Simulation summary

free pair of neutral carbon and lanthanum atoms, lowest electronic state found, unrestricted calculation / scalar-relativistic Hartree-Fock (remark: unlike r2SCAN's) / net number of unpaired spins (0.15 Å apart) 1 / net number of unpaired spins (0.2 Å apart) 1 / net number of unpaired spins (0.25 Å apart) 1
free pair of neutral arsenic and tin atoms, lowest electronic state found, unrestricted calculation / scalar-relativistic r²SCAN / net number of unpaired spins (1.4 Å apart) 1 / net number of unpaired spins (1.5 Å apart) 1 / net number of unpaired spins (1.6 Å apart) 1 / net number of unpaired spins (1.8 Å apart) 1 / net number of unpaired spins (2 Å apart) 1 / net number of unpaired spins (2.2 Å apart) 1
free pair of neutral sulfur and cesium atoms, lowest electronic state found, unrestricted calculation / scalar-relativistic r²SCAN / net number of unpaired spins (0.8 Å apart) 3 / net number of unpaired spins (0.9 Å apart) 3 / net number of unpaired spins (1 Å apart) 1 / net number of unpaired spins (1.1 Å apart) 1 / net number of unpaired spins (1.2 Å apart) 1 / net number of unpaired spins (1.3 Å apart) 1
free pair of neutral manganese and lanthanum atoms, lowest electronic state found, unrestricted calculation / scalar-relativistic r²SCAN (remark: spin-contaminated, so the true ground state's may differ) / net number of unpaired spins (0.4 Å apart) 0.00 / net number of unpaired spins (0.45 Å apart) 0.00 / net number of unpaired spins (2 Å apart) 2
an isolated pair of neutral Al and Ca atoms, lowest electronic state found, spin-unrestricted / scalar-relativistic r²SCAN / net number of unpaired spins (1.6 Å apart) 1 / net number of unpaired spins (1.8 Å apart) 3 / net number of unpaired spins (2 Å apart) 3 / net number of unpaired spins (2.2 Å apart) 3 / net number of unpaired spins (2.4 Å apart) 3 / net number of unpaired spins (2.6 Å apart) 3
free pair of neutral indium and barium atoms, lowest electronic state found, unrestricted calculation / scalar-relativistic Hartree-Fock (remark: unlike r2SCAN's) / net number of unpaired spins (0.6 Å apart) 3 / net number of unpaired spins (0.7 Å apart) 3 / net number of unpaired spins (0.9 Å apart) 3 / net number of unpaired spins (1 Å apart) 3 / net number of unpaired spins (2 Å apart) 3 / net number of unpaired spins (2.2 Å apart) 3
free pair of neutral cadmium and osmium atoms, lowest electronic state found, unrestricted calculation / scalar-relativistic r²SCAN (remark: spin-contaminated, so the true ground state's may differ) / net number of unpaired spins (0.5 Å apart) 0.00 / net number of unpaired spins (0.6 Å apart) 0.00 / net number of unpaired spins (1.5 Å apart) 0.00
free pair of neutral calcium and scandium atoms, lowest electronic state found, unrestricted calculation / scalar-relativistic Hartree-Fock (remark: unlike r2SCAN's) / net number of unpaired spins (0.4 Å apart) 3 / net number of unpaired spins (1.8 Å apart) 1 / net number of unpaired spins (2 Å apart) 1 / net number of unpaired spins (2.2 Å apart) 1 / net number of unpaired spins (2.4 Å apart) 1
free pair of neutral argon and technetium atoms, lowest electronic state found, unrestricted calculation / scalar-relativistic LDA (remark: unlike r2SCAN's) / net number of unpaired spins (1.2 Å apart) 1 / net number of unpaired spins (2 Å apart) 3
free pair of neutral hydrogen and molybdenum atoms, lowest electronic state found, unrestricted calculation / scalar-relativistic r²SCAN / net number of unpaired spins (0.6 Å apart) 5 / net number of unpaired spins (0.7 Å apart) 5 / net number of unpaired spins (0.8 Å apart) 5 / net number of unpaired spins (0.9 Å apart) 5 / net number of unpaired spins (1 Å apart) 5 / net number of unpaired spins (1.1 Å apart) 5
an isolated pair of neutral V and Y atoms, lowest electronic state found, spin-unrestricted / scalar-relativistic r²SCAN / net number of unpaired spins (0.25 Å apart) 0.00 / net number of unpaired spins (0.3 Å apart) 0.00 / net number of unpaired spins (0.35 Å apart) 4 / net number of unpaired spins (0.4 Å apart) 4 / net number of unpaired spins (0.45 Å apart) 4 / net number of unpaired spins (0.5 Å apart) 0.00
an isolated pair of neutral Al and K atoms, lowest electronic state found, spin-unrestricted / scalar-relativistic MP2 (remark: unlike r2SCAN's) / net number of unpaired spins (0.15 Å apart) 0.00 / net number of unpaired spins (0.5 Å apart) 2 / net number of unpaired spins (0.6 Å apart) 2 / net number of unpaired spins (0.7 Å apart) 2 / net number of unpaired spins (0.8 Å apart) 2
free pair of neutral rubidium and iodine atoms, lowest electronic state found, unrestricted calculation / scalar-relativistic ωB97M-V (remark: unlike r2SCAN's) / net number of unpaired spins (0.5 Å apart) 4 / net number of unpaired spins (1.4 Å apart) 0.00
free pair of neutral nitrogen and bismuth atoms, lowest electronic state found, unrestricted calculation / scalar-relativistic CCSD(T) (remark: unlike r2SCAN's) / net number of unpaired spins (0.4 Å apart) 0.00 / net number of unpaired spins (0.45 Å apart) 0.00 / net number of unpaired spins (0.5 Å apart) 0.00
free pair of neutral selenium and cadmium atoms, lowest electronic state found, unrestricted calculation / scalar-relativistic Hartree-Fock (remark: unlike r2SCAN's) / net number of unpaired spins (0.4 Å apart) 2 / net number of unpaired spins (0.7 Å apart) 2 / net number of unpaired spins (2.2 Å apart) 2 / net number of unpaired spins (2.4 Å apart) 2
free pair of neutral chromium and gallium atoms, lowest electronic state found, unrestricted calculation / scalar-relativistic LDA (remark: unlike r2SCAN's) / net number of unpaired spins (1.6 Å apart) 3